Calculated properties

| crystal | symmetry | case | method | remark | result |
|---|---|---|---|---|---|
| wurtzite GaN | P63mc | Mn on Ga's site next to P on N's site, charge +1, Cs but nearly C3v symmetry, local vibrational mode: the highest of 3, mainly a stretch of Mn-P, in a phonon gap | r2SCAN | - | proportion of the vibrational mode's kinetic energy localised on the phosphorus of the defect 0.71; kinetic energy fraction of the mode localized on a Mn neighbor at 2.18 Å from the defect P 0.20; kinetic energy fraction of the mode localized on a Ga neighbor at 2.24 Å from the defect P 0.02; angle between the c axis and the displacement of the defect P atom 4 deg |
| 4H-SiC | P63mc | C on Si's site next to Ti on Si's site, 4H polytype, charge -1, C1 symmetry, local vibrational mode: the 4th highest of 5, mostly of atoms other than the defect's C, in a phonon gap | r2SCAN | - | proportion of the vibrational mode's kinetic energy localised on one carbon atom 1.70 Å from the defect's carbon 0.03 |
| baddeleyite (ZrO2) | - | Si at the Zr position (Si(Zr)), charge -1, C1 symmetry, local vibrational mode: the highest of 2, mainly a stretch of O-Si | r2SCAN | - | normalized kinetic energy distribution (KED) weight in the mode for a neighboring O atom 1.66 Å away from the defect's Si 0.67; proportion of the vibrational mode's kinetic energy localised on the silicon of the defect 0.17; normalized kinetic energy distribution (KED) weight in the mode for a neighboring O atom 1.69 Å away from the defect's Si 0.07 |
| C | Fd-3m, no. 227 | Ge–C complex (Ge(C)–C(i)), charge -2, Cs symmetry, local vibrational mode: the 5th highest of 5 found about its light atoms, mostly of atoms other than the defect's C | r2SCAN | the defect has a further local mode, which wasn't calculated | fraction of the mode's kinetic energy on a nearby C atom (4th largest contribution among 5 such atoms) 0.04; fraction of the mode's kinetic energy on a nearby C atom (5th largest contribution among 5 such atoms) 0.02 |
| HfSiO4 | I41/amd | Si on Hf's site next to a vacancy of Hf, charge -4, C2 symmetry, local vibrational mode: the 3rd highest of 3 found about its light atoms, in a phonon gap | r2SCAN | - | proportion of the vibrational mode's kinetic energy localised on the silicon of the defect 0.27; mode kinetic energy fraction on O at 1.67 Å from the defect Si atom (higher value of 2 such neighbors) 0.15; fraction of the mode's kinetic energy on an O atom 1.67 Å from the defect's Si (smaller fraction of 2 such atoms) 0.15; squared amplitude of the normalized mass-weighted eigenvector on a nearby Si atom (larger value of 2 such atoms) 0.11; mode kinetic energy fraction on the smaller contributor of 2 nearby Si atoms 0.10; angle between the c axis and the displacement of the defect Si atom 87 deg |
| cubic Y2O3 | - | N–Si complex (N(O)–Si(Y)), charge +2, C1 symmetry, local vibrational mode: the 4th highest of 5 | r2SCAN | - | mode kinetic energy fraction on O at 1.68 Å from the defect Si atom (higher value of 2 such neighbors) 0.50; normalized kinetic energy distribution (KED) weight in the mode for a neighboring O atom 1.67 Å away from the defect's Si 0.19; proportion of the vibrational mode's kinetic energy localised on the silicon of the defect 0.12; proportion of the vibrational mode's kinetic energy localised on the nitrogen of the defect 0.09; fraction of the mode's kinetic energy on an O atom 1.68 Å from the defect's Si (smaller fraction of 2 such atoms) 0.08 |
| Al1 As1 | - | vacancy–H complex (Va(As)–H(i)), charge +2, C3v symmetry, local vibrational mode: the 3rd highest of 3, mostly of atoms other than the defect's H, in a phonon gap | r2SCAN | - | normalized kinetic energy distribution (KED) weight in the mode for a neighboring Al atom 1.66 Å away from the defect's H 0.63; fraction of the mode's kinetic energy on a nearby As atom (largest contribution among 3 such atoms) 0.08; mode kinetic energy fraction on the 2nd-largest contributor of 3 nearby As atoms 0.08; fraction of the mode's kinetic energy on a nearby As atom (3rd largest contribution among 3 such atoms) 0.08; proportion of the vibrational mode's kinetic energy localised on the hydrogen of the defect 0.02 |
| hexagonal La2O3 | - | N–vacancy complex (N(O)–Va(La)), charge +1, at a 4-fold site of O, C1 symmetry, local vibrational mode: the 3rd highest of 3 | r2SCAN | - | normalized kinetic energy distribution (KED) weight in the mode for a neighboring O atom 1.38 Å away from the defect's N 0.48; normalized kinetic energy distribution (KED) weight in the mode for a neighboring O atom 1.36 Å away from the defect's N 0.39; proportion of the vibrational mode's kinetic energy localised on the nitrogen of the defect 0.12 |
| In1 P1 | - | Mg–P complex (Mg(In)–P(In)), charge 0, C1 symmetry, local vibrational mode: the 4th highest of 12 found about its light atoms | r2SCAN | further local modes may be missing; may lie within the host's longitudinal optical band | proportion of the vibrational mode's kinetic energy localised on the phosphorus of the defect 0.17; proportion of the vibrational mode's kinetic energy localised on the magnesium of the defect 0.17; kinetic energy fraction of the mode localized on a P neighbor at 2.55 Å from the defect Mg 0.12; mode KE fraction on one P at 2.51 Å from defect Mg (higher of 2 values) 0.08; proportion of the vibrational mode's kinetic energy localised on one phosphorus atom 2.31 Å from the defect's phosphorus 0.08; kinetic energy fraction of the mode localized on the smaller contributor of the 2 P neighbors at 2.51 Å from the defect Mg 0.06 |
| As1 Ga1 | - | Ga–N complex (Ga(As)–N(As)), charge -2, Cs symmetry, local vibrational mode: the highest of 3 | r2SCAN | - | proportion of the vibrational mode's kinetic energy localised on the nitrogen of the defect 0.94; kinetic energy fraction of the mode localized on a Ga neighbor at 2.04 Å from the defect N 0.03; angle between ⟨111⟩ and the displacement of the defect N atom 7 deg |
| Mg1 O1 | - | Li–N complex (Li(Mg)–N(O)), charge +3, Cs symmetry, local vibrational mode: the 3rd highest of 3, shared by the defect's Li and N | r2SCAN | - | proportion of the vibrational mode's kinetic energy localised on the lithium of the defect 0.68; proportion of the vibrational mode's kinetic energy localised on the nitrogen of the defect 0.19; angle between ⟨111⟩ and the displacement of the defect Li atom 3 deg |
| wurtzite AlN | P63mc | B on Al's site next to Zr on Al's site, charge -1, Cs symmetry, local vibrational mode: the 2nd highest of 2 | r2SCAN | may lie within the host's longitudinal optical band | proportion of the vibrational mode's kinetic energy localised on the boron of the defect 0.53; mode kinetic energy fraction on N at 1.54 Å from the defect B atom (higher value of 2 such neighbors) 0.12; fraction of the mode's kinetic energy on an N atom 1.54 Å from the defect's B (smaller fraction of 2 such atoms) 0.10; normalized kinetic energy distribution (KED) weight in the mode for a neighboring N atom 1.44 Å away from the defect's B 0.03; angle between the c axis and the displacement of the defect B atom 90 deg |
| O1 Zn1 | - | N–S complex (N(O)–S(O)), charge +2, C1 symmetry, local vibrational mode: the 3rd highest of 4, mainly a stretch of Zn-S, in a phonon gap | r2SCAN | - | proportion of the vibrational mode's kinetic energy localised on the sulfur of the defect 0.63; kinetic energy fraction of the mode localized on a Zn neighbor at 2.30 Å from the defect S 0.12; proportion of the vibrational mode's kinetic energy localised on the nitrogen of the defect 0.11; angle between the c axis and the displacement of the defect S atom 69 deg |
| quartz-type GeO2 | - | vacancy–H complex (Va(Ge)–H(i)), charge 0, C1 symmetry, local vibrational mode: the 2nd highest of 4, mostly of atoms other than the defect's H and O, in a phonon gap | r2SCAN | - | normalized kinetic energy distribution (KED) weight in the mode for a neighboring O atom 0.97 Å away from the defect's H 0.79; fractional contribution to the mode kinetic energy from a Ge atom in the neighbourhood of the defect 0.17 |
| ordered Hf0.5Zr0.5O2 | Pc, no. 7 | H–H complex (H(i)–H(i)), polar orthorhombic phase, Hf and Zr in alternate (001) planes, charge -2, C1 symmetry, local vibrational mode: the 4th highest of 6 | r2SCAN | - | fractional contribution to the mode's kinetic energy from the defect hydrogen atom whose nearest zirconium neighbour is closer 0.94; mode kinetic energy fraction on the defect H with the longer nearest-neighbor H–Zr distance 0.02; normalized kinetic energy distribution (KED) weight in the mode for a neighboring O atom 2.17 Å away from the defect's H 0.02 |
| 2H-WS2 | P63/mmc, no. 194 | Cl–H complex (Cl(S)–H(i)), 2H polytype, at the measured lattice, charge 0, Cs symmetry, local vibrational mode: the 6th highest of 6, mostly of atoms other than the defect's H, in a phonon gap | r2SCAN | - | kinetic energy fraction of the mode localized on a Cl neighbor at 1.85 Å from the defect H 0.75 |
| rutile SnO2 | - | Al–N complex (Al(Sn)–N(O)), charge +4, C1 symmetry, local vibrational mode: the 3rd highest of 6 found about its light atoms, mainly a stretch of O-Al | r2SCAN | the defect has a further local mode, which wasn't calculated | normalized kinetic energy distribution (KED) weight in the mode for a neighboring O atom 1.72 Å away from the defect's Al 0.56; proportion of the vibrational mode's kinetic energy localised on the aluminum of the defect 0.29; fractional contribution to the mode kinetic energy from an O atom in the neighbourhood of the defect 0.07; angle between the c axis and the displacement of the defect Al atom 90 deg |
| Ga1 Sb1 | - | Be–Te complex (Be(Ga)–Te(Sb)), charge 0, C3v symmetry, local vibrational mode: the highest of 2, 2-fold degenerate | r2SCAN | - | proportion of the vibrational mode's kinetic energy localised on the beryllium of the defect 0.96 |
| c-BN | - | C–H complex (C(B)–H(i)), charge -2, C1 but nearly Cs symmetry, local vibrational mode: the 2nd highest of 3, a bend or wag of H across its bond to C | r2SCAN | - | proportion of the vibrational mode's kinetic energy localised on the hydrogen of the defect 0.90; mode kinetic energy fraction on N at 1.47 Å from the defect C atom (higher value of 2 such neighbors) 0.04; fraction of the mode's kinetic energy on an N atom 1.47 Å from the defect's C (smaller fraction of 2 such atoms) 0.03; angle between ⟨110⟩ and the displacement of the defect H atom 3 deg |
| alpha-Al2O3 | R-3c, no. 167 | C–La complex (C(Al)–La(Al)), charge +2, C1 symmetry, local vibrational mode: the highest of 3 | r2SCAN | - | proportion of the vibrational mode's kinetic energy localised on the carbon of the defect 0.75; mode kinetic energy fraction on O at 1.29 Å from the defect C atom (higher value of 2 such neighbors) 0.15; fraction of the mode's kinetic energy on an O atom 1.29 Å from the defect's C (smaller fraction of 2 such atoms) 0.08; angle between the c axis and the displacement of the defect C atom 89 deg |